DFT results

With r2SCAN+rVV10//rev-vdW-DF2, we obtain for MoF5 adsorbed on Si-terminated tetragonal MoSi2(112) precovered with 14.5 F per nm² (1.24 nm² cell) (remark: the same calculation in rev-vdW-DF2 missed its lab check on clean surfaces; the surface itself rearranges; the layer rearranges into a lower form than its reference; an adsorbed state may be short-lived; it may split as it lands; the layer has a lower arrangement that the search missed; may include a further rebuilding of the surface) a surface binding energy of the adsorbate, Eb (negative if bound) of -0.98 eV. Calculations on AlF3(ads) on Rh(100) with RPBE//rev-vdW-DF2 (remark: the same calculation in rev-vdW-DF2 missed its lab check) yield a surface binding energy of the adsorbate, Eb (negative if bound) of -0.68 eV and a ΔEf (vs. Al(s), HF(g), H2(g)) of -4.19 eV. With rev-vdW-DF2, we obtain for adsorbed CH3OH on Ru(10-15) bearing 1.2 preadsorbed 2,3-dimethylbutadiene (dmbd) molecules per nm² (1.69 nm² cell, dmbd: 2,3-dimethylbutadiene) (remark: this method missed its lab check on clean surfaces) a surface binding energy of the adsorbate, Eb (negative if bound) of -0.95 eV. Calculations on GaEt3 adsorbed on bare β-Si3N4(0001) (0.67 intact molecules per nm²) with r2SCAN+rVV10 (remark: not checked against measurements; partly dissociated, with a bond stretched by over 18%; the surface is metastable, as it has a lower form; at best metastable, as a reacted form is lower in r2SCAN+rVV10) yield an adsorption energy, negative when adsorption is favourable of -3.67 eV.